{"formula": "GePtO₄", "sg": "I4₁md", "xc": "PBEsol", "remark": "without LO-TO splitting", "highest phonon wavenumber at q = 0 (without LO–TO splitting) [cm^-1]": 818}